First-principles data

Q: What does r2SCAN meta-GGA give for an O atom (bonded to 2 In, 1 Ga and 1 Zn; 3.94 Å from the defect) at an O vacancy holding one H (charge +1; as H on metal; the missing O was bonded to 2 Ga and 1 Zn; nearest metals Ga at 1.8 Å, Ga at 2.0 Å, Zn at 2.7 Å, Zn at 2.9 Å and Zn at 3.2 Å) in amorphous InGaZnO4 (cooled at 3 K/ps) (remark: such values missed their lab check; a learned potential made the glass; the sign means little, as η is near 1)?
A: The C_Q(¹⁷O) is 2.42 MHz and the asymmetry ηQ of the quadrupole coupling tensor is 0.97.

Task: estimate the TASK on r2SCAN geometries result for Sn-substituted Ge (Fd-3m, dopant site fraction 3.12%, dopant density 1.4×10²¹ cm⁻³) (periodic array of neutral dopants, at the undoped r2SCAN lattice, no spin-orbit coupling, conduction band edge taken at L) (remark: not checked against measurements).
Answer: EV(doped) − EV(undoped) with the host cores aligned 0.043 eV, retained spectral weight at the valence band maximum (VBM) 98 %, proportion of the VBM wavefunction residing on Sn 4.5 %, shift of the conduction band minimum on doping, referenced to the host atomic cores 0.036 eV, unfolded weight at the conduction band edge Ec 97 % and projection of the CBM state onto Sn 2.3 %

Q: What does RPBE ΔSCF on r2SCAN+rVV10 geometries give for a C atom (in C2H6NSi; bonded to 3 H and N; one of 2 alike) of reacted SiH3(NMe2) (split into C2H6NSi (on Ir) and 3 × H (on Ir)) on bare Ir(111) slab (coverage 0.98 per nm²) (remark: its lab check passed, but had no case like this; other products may be lower; the hole is probably overscreened in this small cell; a charge-transfer final state, so the main line may lie higher)?
A: The C 1s core-level binding energy (CLBE, Fermi-level reference, aligned to one measured peak) is 286.04 eV.

Q: What does r2SCAN on r2SCAN+rVV10 geometries give for a C atom (in C12H31N4W; bonded to 3 H and N; 0.9 Å above the adsorbate-free surface's top heavy atom) of reacted W(NtBu)2(NMe2)2 (turned into C12H31N4W (with H from the slab, on O)) on a-Al2O3 functionalized with OH at 7.2 groups/nm² (coverage 0.45 per nm²) (remark: one small patch, and a learned potential made the glass; the surface is metastable, as it has a lower form; other products may be lower)?
A: The ground-state QTAIM charge of C is 0.26 e, the QTAIM charge of C in the presence of the core hole, including the hole's charge is -0.80 e and the change in adsorbate Bader electron population from the ground state to the core-hole state (overestimates electron transfer) is 0.08.

Q: What does ωB97M-V//ωB97X-D3(BJ) give for gaseous InMe3(NCMe) (name: (acetonitrile)trimethylindium)?
A: The N 2p component of the MO hosting the attached electron after geometry relaxation of the anion is 37 %, the C 2p component of the MO hosting the attached electron after geometry relaxation of the anion is 34 %, the C 2s component of the MO hosting the attached electron after geometry relaxation of the anion is 12 %, the H 1s component of the MO hosting the attached electron after geometry relaxation of the anion is 5 %, the proportion of the added electron's orbital lying outside the occupied shells of the free atoms at the optimized anion geometry is 10 % and the root-mean-square radius of the excess electron's orbital at the optimized anion geometry is 1.9 Å.

Task: estimate the PBEsol ΔSCF on r2SCAN+rVV10 geometries result for a C atom (bonded to N and 3 C; one of 2 alike) of gaseous bis(tert-butylimido)bis(dimethylamido)tungsten (W(NtBu)2(NMe2)2) (isolated molecule) (remark: its lab check passed, but lacked some of these elements).
Answer: C 1s photoelectron peak position on a vacuum-referenced binding-energy scale calibrated with one experimental line 291.10 eV and shift in C 1s core ionisation energy relative to carbon attached to 4 H in CH4 gas 0.26 eV

Task: estimate the r2SCAN+rVV10//rev-vdW-DF2 result for cyclo[C(CH2CH3)(SiI2)CHCHCHCH] adsorbed on Ni-terminated δ-Ni2Si(100) (axes b < a < c) (remark: the same calculation in rev-vdW-DF2 missed its lab check; some starts fell apart, so it may be short-lived).
Answer: ΔEf [CH4(g)/SiH4(g)/HI(g)/H2(g) reference] 2.87 eV

Task: estimate the HSE06 on r2SCAN geometries result for Rh_i in a-SiCN:H ([H] = 39 at.%) (charge +1, Fermi level at mid-gap, mean over cells' lowest sites) (remark: not checked against measurements; the glass is a bond-switching model; the glass settled further in some cells).
Answer: E_sol (ref. free Rh atom) -2.89 eV

Q: What does harmonic transition-state theory on rev-vdW-DF2 give for the reaction CH* + O* → OH* + C* on Ru(10-11) (remark: this method missed its lab check on barriers)?
A: The log10 of the site-normalized forward rate constant in s⁻¹ at unit coverages, 200 °C is -5.2, the log10 of the site-normalized forward rate constant in s⁻¹ at unit coverages, 300 °C is -2.0, the log10 of the site-normalized forward rate constant in s⁻¹ at unit coverages, 400 °C is 0.3 and the log10(k_rev/s⁻¹) at 300 °C, per site at unit coverages is 2.0.

Q: What does transition-state theory on r2SCAN+rVV10 give for bis(acetylacetonato)dicarbonylruthenium adsorbed on NH2/NH3-terminated AlN(0001), with NH2 on 3/4 and NH3 on 1/4 of the topmost Al atoms (1.00 nm² cell, gas at 10 Pa) (remark: not checked against measurements; crowded by its periodic images; the polar slab has an unscreened field)?
A: The base-10 logarithm of the equilibrium fractional coverage of the intact adsorbate at 250 °C, without reactions is -8.9.

Q: What does GGA-PBEsol give for a free-standing 1.2 nm thick (110) film of CoAl (Pm-3m) (6 atomic layers, with 8.9 F atoms/nm² adsorbed in an ordered layer on the top face) (remark: this method missed its lab check on elements' work functions)?
A: The (Φ_top + Φ_bottom)/2 is 5.02 eV.

Q: What does r2SCAN+rVV10 give for the 2-cation-layer free-standing (0001) slab of hexagonal wurtzite GaN (P63mc) (bare, faces named by its polarization as cut) (remark: not checked against measurements; the film left that phase as it relaxed, and what it became depends on the search)?
A: The average nearest-neighbour bond length in cation plane 1 starting from the polarisation's positive face is 1.841 Å and the average nearest-neighbour bond length in cation plane 2 starting from the polarisation's positive face is 1.842 Å.

Q: What does r2SCAN+rVV10 give for antipolar orthorhombic (Pbca) Hf0.5Zr0.5O2 doped with 6.25 cat.% Ce (stress-free, one quasi-random Hf15Zr15Ce2O64 cell) (remark: not checked against measurements)?
A: The energy relative to the polar orthorhombic Pca2_1 phase is -12.6 meV per formula unit.

Task: estimate the ωB97M-V/SMD//B3LYP-D4 result for the oxidation of the Si–H bond in the SiGe cluster model Si(GeH3)2(SiH3)–H by HO2⁻ in water (3 further explicit waters, etchant at 1 mol/L, multistep oxidation) (remark: this method missed its lab check; probably too high, as this functional overestimates saddles with a long O-O bond).
Answer: gas-phase electronic component of the free-energy barrier at 25 °C -47.0 kJ mol⁻¹, continuum solvation contribution to ΔG‡ at 25 °C 89.9 kJ mol⁻¹, vibrational zero-point term in the activation Gibbs energy at T = 25 °C 0.0 kJ mol⁻¹, thermal enthalpy term ΔH‡_therm of the Gibbs energy of activation at 25 °C 1.8 kJ mol⁻¹ and entropic component of the activation free energy (−TΔS, 25 °C) 51.4 kJ mol⁻¹

Task: estimate the RPBE on rescaled rev-vdW-DF2 geometries result for one zinc atom incorporated on the scandium sublattice of Al3Sc at 2.6 Å below the Al/Sc-terminated (111) face (remark: the same calculation in rev-vdW-DF2 missed its lab check on pure metals).
Answer: formation energy of substitutional Zn on the Sc site (referenced to the elemental solids) 2.08 eV and solute segregation energy (zero at the corresponding site 4.9 Å deep, negative where this site is more stable) -0.51 eV

Q: What does PBEsol ΔSCF on r2SCAN geometries give for interstitial boron in zinc blende Si0.5Ge0.5 (an ordered alloy, charge +1, atom: Si with 1 B at 2.02 Å, 3 Si at 2.56 to 2.57 Å and 3 Ge at 2.58 Å, part of the defect) (remark: such values missed their lab check; one k-point can split like atoms by about 0.3 eV; the frozen core may make Si's shifts 10 to 20% too large)?
A: The Si 2p core-electron binding energy shift (ΔCEBE) relative to the pristine lattice is 0.97 eV.

Q: What does r2SCAN on HSE06 geometries give for a silicon monovacancy in 4H-carborundum (4H polytype, charge -1, spin 3/2, on the hexagonal site of Si, about C3v symmetry)?
A: The net spin magnetization summed over all C sites is 2.88 electrons and the net spin magnetization summed over all Si sites is 0.12 electrons.

Task: estimate the r2SCAN with half a core hole result for an O atom (neighbours Zn at 1.93 Å (which has 5 O), In at 2.10 Å (6 O), In at 2.12 Å (6 O)) in amorphous phase of In-Ga-Zn-O with 1:3:2 cation stoichiometry (defect-free, quenched sample 3, 1 eV broadening, energy scale calibrated to ZnO's measured peak) (remark: not checked against measurements; a learned potential made the glass).
Answer: oxygen K-edge photoabsorption cross section at peak 1 of 4 0.84 Mb, σ_abs at O K-edge peak 2 of 4 1.14 Mb, O K-edge XAS peak height (absolute cross section, 3rd of 4 peaks) 0.85 Mb and absolute height of the 4th of 4 oxygen K-edge XAS peaks 0.54 Mb

Q: What does ωB97M-V/SMD//B3LYP-D4 give for the intermediate in the aqueous cleavage of the Si-O bond of SiH2(OSiH3)-OSiH3 (a cluster model of hydrogen silsesquioxane) by HF2⁻ (3 further explicit waters, etchant at 1 mol/L, associative path; at this point: adduct)?
A: The bond order (Wiberg) of the Si–O linkage to the departing fragment is 0.53, the intrinsic atomic orbital (IAO) charge on the Si center is 1.35 e, the intrinsic atomic orbital (IAO) charge of the departing oxygen is -1.02 e and the Si-F Wiberg bond order (new bond) is 0.40.

Q: What does r2SCAN ΔSCF on HSE06 geometries give for an O atom (bonded to 3 Hf at 2.02 to 2.18 Å; 2.5 Å from the defect's centre; 3.2 Å into the monoclinic HfO2 from the interface) at an O vacancy (charge 0; 1.8 Å into the monoclinic HfO2 from the interface) in a stack of monoclinic HfO2(001)/amorphous SiO2 stack (remark: atoms' shifts narrowly missed their lab check; one small model of the interface)?
A: The O 1s core-level shift (CLS) referenced to the mean binding energy within the m-HfO2 in the absence of the defect is -0.10 eV.

Q: What does PBEsol ΔSCF on r2SCAN+rVV10 geometries give for an F atom (bonded to Ti of the surface) of reacted hexafluorobutadiene (split into C4F5 (on Ti) and F (on Ti)) on bare TiN (100) substrate (coverage 0.86 per nm²) (remark: not checked against measurements; other products may be lower)?
A: The F 1s CLS w.r.t. C-bound F in C4F6(g) (heavy-neighbour distance 1.35 Å, adsorbate-free surface WF added) is -6.92 eV.

Q: What does BEEF-vdW + harmonic transition-state theory on rescaled rev-vdW-DF2 geometries and vibrations give for inward diffusion of O at the Al-terminated γ-TiAl(110) surface (indices of the four-atom cell, 1.5 O atoms/nm², from its most stable site up to 2.15 Å deep to that 2.15 to 5 Å deep) (remark: not checked against measurements)?
A: The log₁₀ rate constant (s⁻¹) at 200 °C is -1.2, the log₁₀ rate constant (s⁻¹) at 300 °C is 1.3 and the log₁₀ rate constant (s⁻¹) at 400 °C is 3.0.

Task: estimate the transition-state theory on HSE06-D3(BJ)//r2SCAN+rVV10 result for the reaction OH* + nPrCOOH → C4H7O2* + H2O (nPrCOOH = butanoic acid) on methyl-functionalized amorphous SiO2 (model of SiOCH) with 2.8 Si-CH3/nm² and 1.4 OH/nm² (1.45 nm² cell, gas at 10 Pa) (remark: not checked against measurements; one patch of a glass that a learned potential made; the slab may have a lower form).
Answer: Ea,des of the gaseous product at 250 °C (Arrhenius) 0.29 eV and log10 of the desorption rate constant of the gaseous product in s⁻¹ at 250 °C 11.9

Q: What does r2SCAN+rVV10 give for HfO2:Sr (Pca2₁, 6.25% cation-site substitution, 3.12% of O sites vacant for charge balance) ((001) film at 0% biaxial strain, one quasi-random Hf30Sr2O62 cell) (remark: not checked against measurements)?
A: The a-axis lattice parameter is 5.258 Å, the b-axis lattice parameter is 5.021 Å and the unit-cell edge c is 5.094 Å.

Q: What does PBE0-D3(BJ)/SMD//B3LYP-D4 give for silicon oxidation by aqueous HOCl in the cluster approximation (Si-Si bond of SiH(SiH3)2-SiH3) (3 further explicit waters, etchant at 1 mol/L, one-step oxidation) (remark: this method missed its lab check)?
A: The Δ‡G at 25 °C (greatest increase from the reactants or any preceding local minimum) is 91.4 kJ mol⁻¹ and the log10 of the Eyring rate constant per bond (s⁻¹) at 25 °C and 1 M etchant is -3.2.

Q: What does optB88-vdW//rev-vdW-DF2 give for NiSi(111), Ni/Si-terminated: cyclo[C(CH2CH3)(SiCl2)CHCHCHCH]* → cyclo[C(CH2CH3)(SiCl)CHCHCHCH]* + Cl* (remark: not checked against measurements; the surface itself rearranges)?
A: The reaction energy relative to isolated adsorbed species, without coadsorbate interactions is -0.53 eV.

Task: estimate the r2SCAN+rVV10 result for an O atom (in CO; bonded to C) of reacted W(CO)6 (split into C5O5W (on Cu) and CO (on Cu)) on bare Cu(111) slab (coverage 1.14 per nm²) (remark: other products may be lower).
Answer: bond distance R(O–C) 1.16 Å and z − z(top heavy atom of the adsorbate-free surface) 2.6 Å

Q: What does RPBE on rev-vdW-DF2 geometries give for one Fe atom on free-standing monolayer 1H-NbS2 with one S vacancy in the upper face (remark: not checked against measurements; a trap on the path costs more to leave; assumes that the spin changes freely)?
A: The energy barrier for penetration through the sheet from above, measured from the landing site is 1.66 eV and the Ea for penetration of the sheet from below, from the landing site is 2.02 eV.

Task: estimate the r2SCAN meta-GGA result for interstitial hydrogen in B1 magnesium monoxide (charge +1, C3v symmetry, atom: the defect's H, with 1 O and 3 Mg as neighbours).
Answer: largest eigenvalue of the on-site force-constant matrix (all other atoms held fixed) 41.5 eV/Å², on-site IFC (intermediate axis, other atoms fixed) 4.30 eV/Å², on-site force constant along the softest direction (all other atoms fixed) 4.28 eV/Å² and harmonic zero-point energy difference (H minus D) 96 meV

Q: What does r2SCAN+rVV10 give for Rh_4 on clean rutile TiO2(110) (lowest heaped or upright form) (remark: depends on the slab's thickness)?
A: The smallest Rh-Rh separation within the cluster is 2.44 Å, the shortest distance to a surface O atom is 2.06 Å, the net Bader charge of the cluster is 0.60 e, the cluster net spin magnetic moment from Hirshfeld analysis is 2.0 μB and the E_adh, frozen free-cluster reference (positive = bound) is 5.31 eV.

Task: estimate the r2SCAN-D4/SMD//B3LYP-D4 with 12 explicit outer waters result for the aqueous equilibrium [Hg(H2O)6]²⁺ + C3H2O4²⁻ ⇌ [Hg(C3H3O4)(OH)(H2O)2] + 3 H2O (ligand, in any protonation state: malonate) (remark: the same calculation in ωB97M-V/SMD missed its lab check; the method's mean absolute error on like measurements is 1.9 log units).
Answer: log₁₀ K_bind (25 °C) 4.9

Task: estimate the B2GP-PLYP-D3(BJ)//ωB97X-D3(BJ) result for the gas-phase ion-pair formation e⁻ + MoCl5(NMe3) → MoCl4(NMe3)⁺ + Cl⁻ + e⁻ (remark: not checked against measurements).
Answer: thermodynamic threshold energy at 0 K 6.17 eV